Simulation summary

We ran HSE06 on Ta4AlW5 (P4/mmm) (-1.2% biaxial strain in the (100) plane) and found that its computed E_gap is 0.0 eV. When GeClI (Pnma, orthorhombic) is calculated with HSE06@PBE, the computed E_gap is 3.2 eV. When Pt4AuNi5 (P4/mmm) (no spin) is calculated with HISS, the computed E_gap is 0.0 eV. We ran revM06 on ZnN₃ (P2₁/c, monoclinic) (at the lattice parameters of HgN₃) (remark: doubtful: a control may not isolate what it is meant to, or may not be quite as described) and found that its computed E_gap is 4.8 eV. When TaTi2SiC4 (P3m1) is calculated with HISS, the computed E_gap is 0.0 eV. We ran HSE06 on FeCaSrH₆ (F4̄3m, cubic) and found that its computed E_gap is 3.9 eV. We ran HSE06 on Ca2Al2O5 (Immm) (on the lattice of Sr2Al2O5) and found that its computed E_gap is 3.7 eV. When ordered CsCuCdSe₁.₅S₀.₅ (Cm, monoclinic) (+1.5% axial strain in the [100] direction) is calculated with M06-SX, the computed E_gap is 3.1 eV. When BiGaS₂ (R3̄m, rhombohedral) is calculated with PBEsol, the computed E_gap is 0.0 eV. We ran HSE06 on ordered W₀.₅Mo₀.₅O₃ (R3m, rhombohedral) (-1.5% equibiaxial strain in (0001)) and found that its computed E_gap is 3.3 eV. We ran HSE06+D3(BJ) on C6H6N2OTe2 (P21) and found that its computed E_gap is 1.1 eV. When GaHgCdCuSe₄ (I4̄, tetragonal) is calculated with GW (G0W0 from HSE06), the computed E_gap is 0.9 eV.